First-principles data

SrSn2P2 (space group P-3m1); r2SCAN+rVV10; 5s-projected electron count per Sn site in the occupied bands: 1.7; DOS-weighted average of E − E_F over occupied Sn 5s states: -6.84 eV; 5p-projected electron count per Sn site in the occupied bands: 2.1; 3p-projected electron count per P site in the occupied bands: 4.1; DOS-weighted average of E − E_F over occupied P 3p states: -3.53 eV
VTe4At (space group P-1); r2SCAN+rVV10; total magnetic moment per atom: 0.00 Bohr magnetons per atom
Ta2VFe3 (space group R-3m); DFT (r2SCAN); Fe-site μ_spin magnitude (incl. SOC): 2.28 Bohr magnetons
Mg2In5Ga (space group Cmcm); DFT (r2SCAN); optical reflectivity R at 450 nm: 87 %; optical reflectivity R at 550 nm: 87 %; optical reflectivity R at 633 nm: 86 %; optical reflectivity R at 650 nm: 86 %
Rb2ScSi4O10F (space group I4/m); DFT (r2SCAN); energy above the convex hull: 0.0 meV per atom; cohesion energy: 6.09 eV/atom; volumetric mass density: 3.17 g/cm3
Nb2Rh5Ga (space group Pbam); DFT (r2SCAN); Nb 4d contribution to N(E_F) in states per eV per Nb atom: 0.23; Rh 4d contribution to N(E_F) in states per eV per Rh atom: 0.16; Ga 4s contribution to N(E_F) in states per eV per Ga atom: 0.016; Ga 4p contribution to N(E_F) in states per eV per Ga atom: 0.074
PtVTe4 (space group C2/m); r2SCAN+rVV10; 5p-projected electron count per Te site in the occupied bands: 4.2; DOS-weighted average of E − E_F over occupied Te 5p states: -2.86 eV
Sc2In4O9 (space group P-3c1); DFT (r2SCAN); bulk modulus B_0: 181 GPa
C12H8O4N2 (space group P-1); r2SCAN+rVV10 shifted to the HSE06 gap; n(589 nm) at 28° from the a axis: 1.53; principal refractive index at 589 nm (43° from b): 1.97; n(589 nm) at 26° from c: 2.40
Cu3Au-type HfRh3; DFT (r2SCAN); electronic density of states N(E_F) with SO coupling: 0.82 per eV per atom; cohesive energy with SOC: 6.23 eV/atom
SrCu2GeS4 (space group P3221); r2SCAN shifted to the HSE06 gap; n(0): 2.52; optical permittivity ε_opt: 6.35; optical constant n at 589 nm: 2.74; long-wavelength Δn: 0.010; birefringence (λ = 589 nm): 0.031; threshold energy for direct absorption of 1 per micrometer: 2.49 eV
V2Co9Al (space group P4/mmm); DFT (r2SCAN); principal EFG component V_zz at the V site: 0.31 ×10²¹ V/m²; EFG asymmetry parameter η at the V site: 0.00; size of the V NMR quadrupolar coupling C_Q: 0.386 MHz; V NQR frequency ν_NQR (highest line): 0.083 MHz; principal EFG component V_zz at the Al site: 0.17 ×10²¹ V/m²; EFG asymmetry parameter η at the Al site: 0.00
La5Cu4AuAl15 (space group I4mm); DFT (r2SCAN); ε″ (interband, 0.5 eV): 39; ε″ (interband, 0.75 eV): 45; ε″ (interband, 1 eV): 35; ε″ (interband, 1.25 eV): 32; ε″ (interband, 1.5 eV): 27; ε″ (interband, 2 eV): 25
CsCmO3 (space group Pm-3m); DFT (r2SCAN); ΔH_f (incl. SOC): -2.257 eV/atom; electronic density of states N(E_F) with SO coupling: 0.70 per eV per atom
HfVFe (space group Imma); DFT (r2SCAN); intraband plasma frequency: 3.90 eV; rms Fermi velocity ⟨v_F²⟩^(1/2): 3.84 ×10⁵ m/s; ρ_0 × λ: 12.9 ×10⁻¹⁶ Ω m²; ħω_p,min: 3.70 eV; max. plasma freq.: 4.03 eV; ρλ product along the best axis: 12.0 ×10⁻¹⁶ Ω m²
Rb2MnSiTe4 (space group I-42m); r2SCAN+rVV10; Si–Te nearest-neighbor distance: 2.54 angstrom; Mn–Te nearest-neighbor distance: 2.77 angstrom; closest Rb–Rb contact distance: 3.53 angstrom
Li2Ti2NiPdGa2 (space group P-4m2); DFT (r2SCAN); energy above the convex hull: 5 meV per atom; cohesion energy: 3.92 eV/atom; volumetric mass density: 6.44 g/cm3
Tl2LaPuSe4 (space group P2/m); r2SCAN+rVV10 shifted to the HSE06 gap; n(0): 2.57; optical permittivity ε_opt: 6.59; optical constant n at 589 nm: 2.77; long-wavelength Δn: 0.055; birefringence (λ = 589 nm): 0.160; threshold energy for direct absorption of 1 per micrometer: 2.46 eV
Tl2ZrI2Br4 (space group C2/m); r2SCAN+rVV10; electron effective mass: 1.70 m0
Rh5Pt6Zn (space group Immm); DFT (r2SCAN); Rh 4d contribution to N(E_F) in states per eV per Rh atom: 1.64; Pt 5d contribution to N(E_F) in states per eV per Pt atom: 0.96; Zn 3d contribution to N(E_F) in states per eV per Zn atom: 0.017
HfZr2Au (space group P4/mmm); DFT (r2SCAN); unscreened Drude plasma energy: 3.37 eV; minimum unscreened plasma energy over polarizations: 2.92 eV; lowest-energy plasmon: 15.25 eV; −ε′/ε″ (633 nm): 0.20; solar absorptivity of the opaque material: 38 %; visible light transmission (VLT) through a 10 nm film: 19 %
CaAg(SeO3)2 (space group C2/c); DFT (r2SCAN); stiffness coefficient c11: 56.5 GPa; stiffness coefficient c12: 28.9 GPa; stiffness coefficient c13: 30.6 GPa; stiffness coefficient c22: 111 GPa; stiffness coefficient c23: 58.9 GPa; stiffness coefficient c33: 95.2 GPa
Li6Ag5Zn (space group C2/m); DFT (r2SCAN); ρ × λ (worst axis): 11.8 ×10⁻¹⁶ Ω m²
Ba2NiTe3O12 (space group R-3m); r2SCAN+U shifted to the HSE06 gap; ordinary refractive index at 589 nm: 1.94; refractive index n in the crystallographic c direction at λ = 589 nm: 2.01
K4Er3ScO8 (space group R-3m); r2SCAN shifted to the HSE06 gap; ordinary refractive index at 589 nm: 1.86; refractive index n in the crystallographic c direction at λ = 589 nm: 1.79
Li2BiPaO6 (space group R-3); r2SCAN shifted to the HSE06 gap; n(0): 2.09; optical permittivity ε_opt: 4.36; optical constant n at 589 nm: 2.16; long-wavelength Δn: 0.049; birefringence (λ = 589 nm): 0.053; Abbe's number: 19
PbGa2Se2S2 (space group Cccm); r2SCAN+rVV10; Ga–S nearest-neighbor distance: 2.27 angstrom; Ga–Se nearest-neighbor distance: 2.42 angstrom; Pb–S nearest-neighbor distance: 3.15 angstrom
Li2ThI6 (space group P-31c); r2SCAN+rVV10; heat of formation: -1.39 eV/atom
Bi2OSF2 (space group Pmc2_1); r2SCAN+rVV10; volumetric mass density: 8.18 g/cm3
BaLaPt8B2 (space group P6/mmm); DFT (r2SCAN); principal EFG component V_zz at the Ba site: 17.2 ×10²¹ V/m²; EFG asymmetry parameter η at the Ba site: 0.00; size of the Ba NMR quadrupolar coupling C_Q: 98.3 MHz; Ba NQR frequency ν_NQR (highest line): 49.2 MHz; principal EFG component V_zz at the La site: 18.3 ×10²¹ V/m²; EFG asymmetry parameter η at the La site: 0.00
NbCrSi (space group P-62m); DFT (r2SCAN); ρ × λ (worst axis): 35.2 ×10⁻¹⁶ Ω m²; transport spin polarization: -16 %
Hf2Ir3Zn2 (space group C2/m); DFT (r2SCAN); 5d-projected electron count per Hf site in the occupied bands: 3.1; DOS-weighted average of E − E_F over occupied Hf 5d states: -3.25 eV; 5d-projected electron count per Ir site in the occupied bands: 8.1; DOS-weighted average of E − E_F over occupied Ir 5d states: -2.97 eV; 3d-projected electron count per Zn site in the occupied bands: 9.9; DOS-weighted average of E − E_F over occupied Zn 3d states: -7.29 eV